formula, case, theory, remark, σ_ideal (peak normal tensile stress) [GPa]
Σ7 (321)[-111] symmetric tilt grain boundary in fcc Cu, "T = 0 K, tension ⊥ GB, fixed transverse cell, 50-site bicrystal, min. width 4.4 Å, GB–GB distance 12 Å, E_cut = 450 eV", PBEsol, not checked against measurements; usually a few % past an instability, 17.7
interstitial B at the Σ5 (210)[001] symmetric tilt grain boundary in CsCl-type NiAl, "coverage of 1 B per 0.37 nm² of grain boundary, strained in tension perpendicular to the boundary at 0 K without Poisson contraction, 88-site bicrystal supercell with a smallest lateral dimension of 5.7 Å and boundaries separated by 14 Å", r2SCAN, not checked against measurements; usually a few % past an instability, 19.0